First-principles data

| Compound | Symmetry | Case | Method | Remark | H2 dissociation barrier from the adsorbed state, with energies and relaxed structures from a machine-learned interatomic potential [eV] | ETS for H2 dissociation (relaxed and evaluated with an ML potential) [eV] | Machine-learned force field (MLFF) energy of side-by-side H2 dissociation products at MLFF-optimized geometries [eV] |
|---|---|---|---|---|---|---|---|
| Pd2PtCu4 | R-3m | (0001) surface | PET-MAD, on structures that it relaxed and DFT didn't | on (0001), next to Pd | 0.08 | -0.01 | -0.60 |